We ran r2SCAN, an upper bound on K4CuIn5Se10 (Cc) and found that its depth of the polar well is 11.4 meV per atom and its barrier to reversing the polarisation is 11.4 meV per atom.
We ran r2SCAN+U, an upper bound on Cd2FeNbO6 (R3) and found that its depth of the polar well is 4.2 meV per atom and its barrier to reversing the polarisation is 4.2 meV per atom.
When Li<sub>6</sub>Zn<sub>2</sub>Ta<sub>5</sub>Sb<sub>5</sub>O<sub>30</sub> (P1, No. 1) is calculated with r2SCAN, an upper bound, the depth of the polar well is -0.4 meV per atom and the barrier to reversing the polarisation is 3.0 meV per atom.
We ran PBEsol, an upper bound on Bi12WMo3Te2O36 (P1) and found that its depth of the polar well is 10.8 meV per atom and its barrier to reversing the polarisation is 10.8 meV per atom.